[HSE06+D3] Sb2AsS2 [C2/m]: unit cell dimension a = 10.79 Å, unit-cell parameter b = 3.933 Å, unit-cell parameter c = 12.47 Å